Computed values

tetragonal ordered NaTa₀.₅Nb₀.₅O₃ (P4/m) by PBE → V/N 12.1 Å^3/atom
2H β-GaSe, two-dimensional structure, layer count 2 by PBE+D3(BJ) → energy of cleavage 0.30 J/m²
orthorhombic AsMn (001) (Pnma), film thickness 11.9 Å by MACE-MPA-0 (machine-learned potential) → surface formation energy 0.98 J/m²
IrO2 (Pa-3), In substituting for Ir, 1 in 8 by PBEsol → substitution energy -1.27 eV